Within MACE-MPA-0 (machine-learned potential), HfNbO₆Sr₂ (P4/m, no. 83) is found to have a C44 of 69.85 GPa, a ν_VRH of 0.273, a polycrystalline longitudinal sound velocity of 6.279 km/s, a polycrystalline shear wave velocity of 3.507 km/s and a Debye temperature from elastic constants of 484.9 K.